Computed values

With DFT-r2SCAN, we obtain for C16 Zr2Ni (space group I4/mcm) a relative increase in electrical resistivity with temperature at room temperature of 0.35 % per K, a resistivity ρ at T = 77 K of 16 uOhm cm, a ρ_wire (8 nm, 300 K, best of three axes) of 92 uOhm cm, a current-weighted electron mean free path at room temperature of 2.1 nm, a Drude momentum relaxation time at room temperature of 5.9 fs and an electronic thermal conductivity κ_e at room temperature estimated using the Wiedemann-Franz law of 8.3 W/(m K).

Calculations on HfRuPtZn (space group F-43m) with PBEsol with spin–orbit coupling yield a relative increase in electrical resistivity with temperature at room temperature of 0.35 % per K, a resistivity ρ at T = 77 K of 2.0 uOhm cm, a ρ_wire (8 nm, 300 K, best of three axes) of 87 uOhm cm, a current-weighted electron mean free path at room temperature of 49 nm, a Drude momentum relaxation time at room temperature of 71 fs and an electronic thermal conductivity κ_e at room temperature estimated using the Wiedemann-Franz law of 64 W/(m K).

Calculations on YMgIn (space group P-62m) with DFT-r2SCAN yield a relative increase in electrical resistivity with temperature at room temperature of 0.35 % per K, a resistivity ρ at T = 77 K of 6.4 uOhm cm, a ρ_wire (8 nm, 300 K, best of three axes) of 45 uOhm cm, a current-weighted electron mean free path at room temperature of 26 nm, a Drude momentum relaxation time at room temperature of 47 fs and an electronic thermal conductivity κ_e at room temperature estimated using the Wiedemann-Franz law of 20 W/(m K).

Calculations on Sc4GeTe3 (space group Cmmm) with PBEsol with spin–orbit coupling yield a relative increase in electrical resistivity with temperature at room temperature of 0.36 % per K, a resistivity ρ at T = 77 K of 4.9 uOhm cm, a ρ_wire (8 nm, 300 K, best of three axes) of 47 uOhm cm, a current-weighted electron mean free path at room temperature of 6.6 nm, a Drude momentum relaxation time at room temperature of 13 fs and an electronic thermal conductivity κ_e at room temperature estimated using the Wiedemann-Franz law of 23 W/(m K).

Calculations on DyPtAs (space group P63/mmc) with DFT-r2SCAN yield a relative increase in electrical resistivity with temperature at room temperature of 0.35 % per K, a resistivity ρ at T = 77 K of 9.4 uOhm cm, a ρ_wire (8 nm, 300 K, best of three axes) of 54 uOhm cm, a current-weighted electron mean free path at room temperature of 8.7 nm, a Drude momentum relaxation time at room temperature of 12 fs and an electronic thermal conductivity κ_e at room temperature estimated using the Wiedemann-Franz law of 16 W/(m K).

Calculations on CoSbTe (space group Pmn21) with DFT-r2SCAN yield a relative increase in electrical resistivity with temperature at room temperature of 0.38 % per K, a resistivity ρ at T = 77 K of 3.5 uOhm cm, a ρ_wire (8 nm, 300 K, best of three axes) of 62 uOhm cm, a current-weighted electron mean free path at room temperature of 24 nm, a Drude momentum relaxation time at room temperature of 52 fs and an electronic thermal conductivity κ_e at room temperature estimated using the Wiedemann-Franz law of 27 W/(m K).

Calculations on AlB2-type vanadium diboride with DFT-r2SCAN yield a relative increase in electrical resistivity with temperature at room temperature of 0.49 % per K, a resistivity ρ at T = 77 K of 0.31 uOhm cm, a ρ_wire (8 nm, 300 K, best of three axes) of 14 uOhm cm, a current-weighted electron mean free path at room temperature of 9.6 nm, a Drude momentum relaxation time at room temperature of 16 fs and an electronic thermal conductivity κ_e at room temperature estimated using the Wiedemann-Franz law of 91 W/(m K).

With DFT-r2SCAN, we obtain for La5Ru3Ga2 (space group I213) a relative increase in electrical resistivity with temperature at room temperature of 0.34 % per K, a resistivity ρ at T = 77 K of 51 uOhm cm, a ρ_wire (8 nm, 300 K, best of three axes) of 270 uOhm cm, a current-weighted electron mean free path at room temperature of 1.4 nm, a Drude momentum relaxation time at room temperature of 4.9 fs and an electronic thermal conductivity κ_e at room temperature estimated using the Wiedemann-Franz law of 3.1 W/(m K).

Calculations on Lu2Cu2In (space group P4/mbm) with DFT-r2SCAN yield a relative increase in electrical resistivity with temperature at room temperature of 0.35 % per K, a resistivity ρ at T = 77 K of 5.9 uOhm cm, a ρ_wire (8 nm, 300 K, best of three axes) of 23 uOhm cm, a current-weighted electron mean free path at room temperature of 4.8 nm, a Drude momentum relaxation time at room temperature of 8.4 fs and an electronic thermal conductivity κ_e at room temperature estimated using the Wiedemann-Franz law of 25 W/(m K).

Calculations on ScAl3 (scandium trialuminide) (space group P63/mmc) with DFT-r2SCAN yield a relative increase in electrical resistivity with temperature at room temperature of 0.41 % per K, a resistivity ρ at T = 77 K of 0.90 uOhm cm, a ρ_wire (8 nm, 300 K, best of three axes) of 27 uOhm cm, a current-weighted electron mean free path at room temperature of 21 nm, a Drude momentum relaxation time at room temperature of 24 fs and an electronic thermal conductivity κ_e at room temperature estimated using the Wiedemann-Franz law of 67 W/(m K).

With DFT-r2SCAN, we obtain for MgAg4Zn4 (space group I4/mmm) a relative increase in electrical resistivity with temperature at room temperature of 0.35 % per K, a resistivity ρ at T = 77 K of 1.2 uOhm cm, a ρ_wire (8 nm, 300 K, best of three axes) of 14 uOhm cm, a current-weighted electron mean free path at room temperature of 16 nm, a Drude momentum relaxation time at room temperature of 11 fs and an electronic thermal conductivity κ_e at room temperature estimated using the Wiedemann-Franz law of 120 W/(m K).

Calculations on La12Ni6Zn (space group Im-3) with DFT-r2SCAN yield a relative increase in electrical resistivity with temperature at room temperature of 0.34 % per K, a resistivity ρ at T = 77 K of 65 uOhm cm, a ρ_wire (8 nm, 300 K, best of three axes) of 300 uOhm cm, a current-weighted electron mean free path at room temperature of 1.1 nm, a Drude momentum relaxation time at room temperature of 3.5 fs and an electronic thermal conductivity κ_e at room temperature estimated using the Wiedemann-Franz law of 2.6 W/(m K).

Calculations on LiCaSn (space group P-6m2) with DFT-r2SCAN yield a relative increase in electrical resistivity with temperature at room temperature of 0.36 % per K, a resistivity ρ at T = 77 K of 9.7 uOhm cm, a ρ_wire (8 nm, 300 K, best of three axes) of 86 uOhm cm, a current-weighted electron mean free path at room temperature of 7.6 nm, a Drude momentum relaxation time at room temperature of 14 fs and an electronic thermal conductivity κ_e at room temperature estimated using the Wiedemann-Franz law of 14 W/(m K).

Calculations on Ti7TaC8 (space group Fm-3m) with DFT-r2SCAN yield a relative increase in electrical resistivity with temperature at room temperature of 0.53 % per K, a resistivity ρ at T = 77 K of 0.66 uOhm cm, a ρ_wire (8 nm, 300 K, best of three axes) of 24 uOhm cm, a current-weighted electron mean free path at room temperature of 14 nm, a Drude momentum relaxation time at room temperature of 18 fs and an electronic thermal conductivity κ_e at room temperature estimated using the Wiedemann-Franz law of 55 W/(m K).

Calculations on bismuth-IV (space group Cmce) with PBEsol with spin–orbit coupling yield a relative increase in electrical resistivity with temperature at room temperature of 0.34 % per K, a resistivity ρ at T = 77 K of 41 uOhm cm, a ρ_wire (8 nm, 300 K, best of three axes) of 160 uOhm cm, a current-weighted electron mean free path at room temperature of 1.3 nm, a Drude momentum relaxation time at room temperature of 1.8 fs and an electronic thermal conductivity κ_e at room temperature estimated using the Wiedemann-Franz law of 4.4 W/(m K).

With DFT-r2SCAN, we obtain for TiGe (space group Pnma) a relative increase in electrical resistivity with temperature at room temperature of 0.39 % per K, a resistivity ρ at T = 77 K of 3.4 uOhm cm, a ρ_wire (8 nm, 300 K, best of three axes) of 72 uOhm cm, a current-weighted electron mean free path at room temperature of 15 nm, a Drude momentum relaxation time at room temperature of 42 fs and an electronic thermal conductivity κ_e at room temperature estimated using the Wiedemann-Franz law of 24 W/(m K).

Calculations on Hf5ZnSb3 (space group P63/mcm) with DFT-r2SCAN yield a relative increase in electrical resistivity with temperature at room temperature of 0.35 % per K, a resistivity ρ at T = 77 K of 9.5 uOhm cm, a ρ_wire (8 nm, 300 K, best of three axes) of 61 uOhm cm, a current-weighted electron mean free path at room temperature of 5.7 nm, a Drude momentum relaxation time at room temperature of 13 fs and an electronic thermal conductivity κ_e at room temperature estimated using the Wiedemann-Franz law of 15 W/(m K).

With DFT-r2SCAN, we obtain for ScMgPd2 (space group P4/mmm) a relative increase in electrical resistivity with temperature at room temperature of 0.35 % per K, a resistivity ρ at T = 77 K of 1.7 uOhm cm, a ρ_wire (8 nm, 300 K, best of three axes) of 12 uOhm cm, a current-weighted electron mean free path at room temperature of 13 nm, a Drude momentum relaxation time at room temperature of 15 fs and an electronic thermal conductivity κ_e at room temperature estimated using the Wiedemann-Franz law of 85 W/(m K).

Calculations on ZrPtGa (space group P-62c) with DFT-r2SCAN yield a relative increase in electrical resistivity with temperature at room temperature of 0.35 % per K, a resistivity ρ at T = 77 K of 34 uOhm cm, a ρ_wire (8 nm, 300 K, best of three axes) of 90 uOhm cm, a current-weighted electron mean free path at room temperature of 2.3 nm, a Drude momentum relaxation time at room temperature of 7.7 fs and an electronic thermal conductivity κ_e at room temperature estimated using the Wiedemann-Franz law of 4.1 W/(m K).

Calculations on ZrMoP (space group P-62m) with DFT-r2SCAN yield a relative increase in electrical resistivity with temperature at room temperature of 0.39 % per K, a resistivity ρ at T = 77 K of 5.6 uOhm cm, a ρ_wire (8 nm, 300 K, best of three axes) of 51 uOhm cm, a current-weighted electron mean free path at room temperature of 6.0 nm, a Drude momentum relaxation time at room temperature of 16 fs and an electronic thermal conductivity κ_e at room temperature estimated using the Wiedemann-Franz law of 14 W/(m K).

Calculations on Sc5As4Se (space group Immm) with DFT-r2SCAN yield a relative increase in electrical resistivity with temperature at room temperature of 0.39 % per K, a resistivity ρ at T = 77 K of 1.8 uOhm cm, a ρ_wire (8 nm, 300 K, best of three axes) of 34 uOhm cm, a current-weighted electron mean free path at room temperature of 17 nm, a Drude momentum relaxation time at room temperature of 25 fs and an electronic thermal conductivity κ_e at room temperature estimated using the Wiedemann-Franz law of 41 W/(m K).

With DFT-r2SCAN, we obtain for Sc2MgRh3 (space group P4/mmm) a relative increase in electrical resistivity with temperature at room temperature of 0.37 % per K, a resistivity ρ at T = 77 K of 0.71 uOhm cm, a ρ_wire (8 nm, 300 K, best of three axes) of 14 uOhm cm, a current-weighted electron mean free path at room temperature of 33 nm, a Drude momentum relaxation time at room temperature of 40 fs and an electronic thermal conductivity κ_e at room temperature estimated using the Wiedemann-Franz law of 150 W/(m K).

With PBEsol with spin–orbit coupling, we obtain for Pd3Te2 (space group Cmcm) a relative increase in electrical resistivity with temperature at room temperature of 0.34 % per K, a resistivity ρ at T = 77 K of 8.8 uOhm cm, a ρ_wire (8 nm, 300 K, best of three axes) of 41 uOhm cm, a current-weighted electron mean free path at room temperature of 3.6 nm, a Drude momentum relaxation time at room temperature of 5.9 fs and an electronic thermal conductivity κ_e at room temperature estimated using the Wiedemann-Franz law of 18 W/(m K).

Calculations on ZrSn2 (space group Fddd) with PBEsol with spin–orbit coupling yield a relative increase in electrical resistivity with temperature at room temperature of 0.36 % per K, a resistivity ρ at T = 77 K of 2.6 uOhm cm, a ρ_wire (8 nm, 300 K, best of three axes) of 33 uOhm cm, a current-weighted electron mean free path at room temperature of 13 nm, a Drude momentum relaxation time at room temperature of 15 fs and an electronic thermal conductivity κ_e at room temperature estimated using the Wiedemann-Franz law of 47 W/(m K).

Calculations on NiPd3Si4 (space group P21/m) with DFT-r2SCAN yield a relative increase in electrical resistivity with temperature at room temperature of 0.37 % per K, a resistivity ρ at T = 77 K of 2.5 uOhm cm, a ρ_wire (8 nm, 300 K, best of three axes) of 21 uOhm cm, a current-weighted electron mean free path at room temperature of 9.0 nm, a Drude momentum relaxation time at room temperature of 11 fs and an electronic thermal conductivity κ_e at room temperature estimated using the Wiedemann-Franz law of 44 W/(m K).

With DFT-r2SCAN, we obtain for Zr2CN (space group R-3m) a relative increase in electrical resistivity with temperature at room temperature of 0.48 % per K, a resistivity ρ at T = 77 K of 0.79 uOhm cm, a ρ_wire (8 nm, 300 K, best of three axes) of 27 uOhm cm, a current-weighted electron mean free path at room temperature of 8.8 nm, a Drude momentum relaxation time at room temperature of 9.1 fs and an electronic thermal conductivity κ_e at room temperature estimated using the Wiedemann-Franz law of 58 W/(m K).

Calculations on CaF2-type PtGa2 with DFT-r2SCAN yield a relative increase in electrical resistivity with temperature at room temperature of 0.35 % per K, a resistivity ρ at T = 77 K of 2.2 uOhm cm, a ρ_wire (8 nm, 300 K, best of three axes) of 21 uOhm cm, a current-weighted electron mean free path at room temperature of 8.0 nm, a Drude momentum relaxation time at room temperature of 6.3 fs and an electronic thermal conductivity κ_e at room temperature estimated using the Wiedemann-Franz law of 67 W/(m K).

With PBEsol with spin–orbit coupling, we obtain for LaPtAgAl2 (space group P4/nmm) a relative increase in electrical resistivity with temperature at room temperature of 0.35 % per K, a resistivity ρ at T = 77 K of 7.8 uOhm cm, a ρ_wire (8 nm, 300 K, best of three axes) of 41 uOhm cm, a current-weighted electron mean free path at room temperature of 3.8 nm, a Drude momentum relaxation time at room temperature of 7.6 fs and an electronic thermal conductivity κ_e at room temperature estimated using the Wiedemann-Franz law of 18 W/(m K).

With DFT-r2SCAN, we obtain for Sc2AsTe (space group P63/mmc) a relative increase in electrical resistivity with temperature at room temperature of 0.38 % per K, a resistivity ρ at T = 77 K of 3.3 uOhm cm, a ρ_wire (8 nm, 300 K, best of three axes) of 30 uOhm cm, a current-weighted electron mean free path at room temperature of 7.6 nm, a Drude momentum relaxation time at room temperature of 17 fs and an electronic thermal conductivity κ_e at room temperature estimated using the Wiedemann-Franz law of 28 W/(m K).

With DFT-r2SCAN, we obtain for L12 ScGa3 (space group Pm-3m) a relative increase in electrical resistivity with temperature at room temperature of 0.36 % per K, a resistivity ρ at T = 77 K of 1.9 uOhm cm, a ρ_wire (8 nm, 300 K, best of three axes) of 25 uOhm cm, a current-weighted electron mean free path at room temperature of 8.2 nm, a Drude momentum relaxation time at room temperature of 7.6 fs and an electronic thermal conductivity κ_e at room temperature estimated using the Wiedemann-Franz law of 58 W/(m K).

With PBEsol with spin–orbit coupling, we obtain for L12 YPt3 (space group Pm-3m) a relative increase in electrical resistivity with temperature at room temperature of 0.35 % per K, a resistivity ρ at T = 77 K of 3.3 uOhm cm, a ρ_wire (8 nm, 300 K, best of three axes) of 27 uOhm cm, a current-weighted electron mean free path at room temperature of 9.0 nm, a Drude momentum relaxation time at room temperature of 14 fs and an electronic thermal conductivity κ_e at room temperature estimated using the Wiedemann-Franz law of 43 W/(m K).

Calculations on Y2Ga6Al (space group P-3m1) with DFT-r2SCAN yield a relative increase in electrical resistivity with temperature at room temperature of 0.35 % per K, a resistivity ρ at T = 77 K of 4.0 uOhm cm, a ρ_wire (8 nm, 300 K, best of three axes) of 38 uOhm cm, a current-weighted electron mean free path at room temperature of 9.3 nm, a Drude momentum relaxation time at room temperature of 9.8 fs and an electronic thermal conductivity κ_e at room temperature estimated using the Wiedemann-Franz law of 33 W/(m K).